First-principles data

Compound, Symmetry, System, Functional, Result
NbCrCSi, R3m, at 6 GPa, r2SCAN meta-GGA, total magnetic moment per atom 0.57 μ_B/atom
WVS3Se, P3m1, +0.8% biaxial strain in the (0001) plane, PBE+D3(BJ), perpendicular strain ε⊥ along the (0001) normal -0.283 %
NaCuO, I4/mmm, -, r2SCAN meta-GGA, directional harmonic mean hole mass ⟨1/mh*⟩⁻¹ 3.514 m_0
CuIn5Te8, C2, -, PET-OMat-S+D3(BJ) (machine-learned potential), mean atomic volume 33.4 Å3/atom